A15 Mo₃Si [Pm3̄n, #223], substitutional Al impurity at the Mo site (Al_Mo), site fraction 1/24 by DFT-r2SCAN => density of states within about 0.4 eV of the Fermi level 0.464 states/eV per atom
Ca-Pt-Sn compound Ca₂Pt₂Sn [C2/m, #12], substitutional In impurity at the Sn site (In_Sn), site fraction 1/6 by rMS-RPBEl => density of states within about 0.4 eV of the Fermi level 0.452 states/eV per atom
Zr-Co-In compound Zr₆CoIn₂ [P6̄2m, #189], substitutional Mg impurity at the In site (Mg_In), 16.7% Mg substitution by DFT-r2SCAN => density of states within about 0.4 eV of the Fermi level 1.085 states/eV per atom
tungsten molybdenum vanadium sulfide WMo₂VS₈ [P3m1, #156] by rVV10 => density of states within about 0.4 eV of the Fermi level 0.148 states/eV per atom, spin polarisation near the Fermi level -32.69 %, largest spin moment on one atom 0.764 μB
scandium nickel carbide Sc₃NiC₄ [Immm, #71], substitutional W impurity at the Sc site (W_Sc) (8-fold site), site fraction 1/12 by r2SCAN-L => density of states within about 0.4 eV of the Fermi level 0.360 states/eV per atom
Y2Pd6B [P4/mmm] by DFT-HSE06 => density of states within about 0.4 eV of the Fermi level 0.291 states/eV per atom
D022 TiAl₃, substitutional Li impurity at the Al site (Li_Al) (site 1 of 2), site fraction 1/27 by DFT-HSE06 => density of states within about 0.4 eV of the Fermi level 0.394 states/eV per atom
YPt2Cu [P4/mmm], neutral H interstitial, 32-atom cell by r2SCAN+D3(BJ) => density of states within about 0.4 eV of the Fermi level 0.188 states/eV per atom
alpha-NbPd₃, substitutional W impurity at the Nb site (W_Nb), site fraction 1/9 by optB88-vdW => density of states within about 0.4 eV of the Fermi level 0.528 states/eV per atom
titanium platinum silicide TiPtSi [P6₃mc, #186], neutral Pt on the Si site (Pt_Si), supercell size: 36 atoms by DFT-PBEsol => density of states within about 0.4 eV of the Fermi level 0.533 states/eV per atom
calcium lanthanum titanium oxide CaLa₃Ti₄O₁₂ [Pm, #6], substitutional S impurity at the O site (S_O) (site 7 of 8), site fraction 1/24 by AM05 => density of states within about 0.4 eV of the Fermi level 0.388 states/eV per atom
Ag-Cu-Al compound AgCuAl₃ [I4mm, #107], neutral missing Cu atom (V_Cu), supercell size: 45 atoms by DFT-HSE06 (remark: doubtful) => density of states within about 0.4 eV of the Fermi level 0.291 states/eV per atom
Mg-W-Pd compound MgWPd₆ [P4/mmm, #123], neutral missing Pd atom (V_Pd) (next to 2 Mg, 8 Pd and 2 W), supercell size: 32 atoms by DFT-r2SCAN => density of states within about 0.4 eV of the Fermi level 0.442 states/eV per atom
La-Ru-Sn compound La₃Ru₂Sn₇ [P2/m, #10], substitutional Pb impurity at the Sn site (Pb_Sn) (site 3 of 4), site fraction 1/14 by DFT-r2SCAN => density of states within about 0.4 eV of the Fermi level 0.589 states/eV per atom
scandium zirconium manganese antimonide Sc₃Zr₃MnSb₂ [P6̄2m, #189] by DFT-r2SCAN => density of states within about 0.4 eV of the Fermi level 0.843 states/eV per atom, spin polarisation near the Fermi level 33.82 %, largest spin moment on one atom 3.023 μB
lanthanum manganese platinum silicide La₂MnPt₄Si₃ [P4̄m2, #115], substitutional Fe impurity at the Mn site (Fe_Mn), site fraction 1/4 by DFT-r2SCAN (remark: not the ground state) => density of states within about 0.4 eV of the Fermi level 0.543 states/eV per atom, spin polarisation near the Fermi level -9.50 %, net spin moment of the cell 15.75 μB, largest spin moment on one atom 4.038 μB